Simulation summary

crystal  symmetry  method  result
intermetallic Ti2Pd3Pt3  P6_3/mmc, hexagonal  DFT-PBEsol  spin polarisation of the current, negative for the minority spin 0.0 %
potassium niobium molybdenum sulfide (K2NbMo5S6)  Pm, monoclinic  r2SCAN+rVV10  spin polarisation of the current, negative for the minority spin 0.0 %; root-mean-square Fermi velocity 3.73 10⁵ m/s; lowest plasma frequency of any direction 0.25 eV; resistivity times mean free path 63.6 10⁻¹⁶ Ω m²; resistivity times mean free path, along the best axis 21.9 10⁻¹⁶ Ω m²; highest plasma frequency 3.29 eV
hafnium nickel aluminum antimonide (Hf5Ni5Al3Sb2)  C2, monoclinic  DFT-r2SCAN  spin polarisation of the current, negative for the minority spin 0.0 %; lowest plasma frequency of any direction 1.05 eV; highest plasma frequency of any direction 1.27 eV; resistivity times mean free path 38.3 10⁻¹⁶ Ω m²; resistivity times mean free path, along the best axis 34.5 10⁻¹⁶ Ω m²; resistivity times mean free path, along the worst axis 46.1 10⁻¹⁶ Ω m²
intermetallic CaPdSn  Pnma, orthorhombic  DFT-r2SCAN  spin polarisation of the current, negative for the minority spin 0.0 %; ratio of the highest to the lowest plasma frequency 1.28
Lu2IrSiTe  P63/mmc  DFT-r2SCAN  spin polarisation of the current, negative for the minority spin 0.0 %; lowest plasma frequency of any direction 1.03 eV; highest plasma frequency of any direction 4.03 eV; resistivity times mean free path 20.6 10⁻¹⁶ Ω m²; resistivity times mean free path, along the best axis 14.2 10⁻¹⁶ Ω m²; resistivity times mean free path, along the worst axis 181.5 10⁻¹⁶ Ω m²
ruthenium rhodium germanide (Ru3Rh3Ge8)  C2, monoclinic  DFT-r2SCAN  spin polarisation of the current, negative for the minority spin 0.0 %; lowest plasma frequency of any direction 1.79 eV; highest plasma frequency of any direction 2.28 eV; resistivity times mean free path 31.6 10⁻¹⁶ Ω m²; resistivity times mean free path, along the best axis 26.3 10⁻¹⁶ Ω m²; resistivity times mean free path, along the worst axis 38.6 10⁻¹⁶ Ω m²
strontium indium nitride (Sr2InN)  Cmcm, orthorhombic  DFT-r2SCAN  spin polarisation of the current, negative for the minority spin 0.0 %; lowest plasma frequency of any direction 0.81 eV; highest plasma frequency in r2SCAN 3.69 eV; resistivity times mean free path 33.7 10⁻¹⁶ Ω m²; resistivity times mean free path, along the best axis 17.5 10⁻¹⁶ Ω m²; resistivity times mean free path, along the worst axis 209.4 10⁻¹⁶ Ω m²
BaNi2H6  P6/mmm  DFT-r2SCAN  spin polarisation of the current, negative for the minority spin 0.0 %; lowest plasma frequency of any direction 2.18 eV; highest plasma frequency of any direction 2.77 eV; resistivity times mean free path 24.3 10⁻¹⁶ Ω m²; resistivity times mean free path, along the best axis 21.6 10⁻¹⁶ Ω m²; resistivity times mean free path, along the worst axis 32.5 10⁻¹⁶ Ω m²